Computed values

1. aluminum homoepitaxy on the (100) surface with −2% lattice strain, a growth temperature of 540 K and a growth rate of 100 ML/s: PBE barriers and bonds in kinetic Monte Carlo log₁₀(N<sub>isl</sub>/cm⁻²) 12.29, fraction of the seed layer still exposed at 1 ML 3.92 %
2. tetragonal In<sub>2</sub>TeSe<sub>4</sub> [#87]: r²SCAN+rVV10 crystal density 5.61 g/cm3, energy relative to the most stable decomposition products -2 meV/atom, energy of cohesion 3.15 eV/atom